First-principles data

SCAN gives In substituting for Sn in Sn₂KI₅ in Fmmm (1 in every 8 substituted) (remark: doubtful: it includes the strain energy of another functional's geometry) a substitutional energy of 0.4 eV.

DFT (r2SCAN) predicts that a neutral Sc vacancy (next to 2 Sc, 4 Si and 8 Zn) in Zn₃Sc₂Si in Fmmm (cell size N_atoms = 36) has an average outward displacement of the defect's nearest neighbors of -0.080 angstrom and a max. displacement of host atoms of 0.180 angstrom.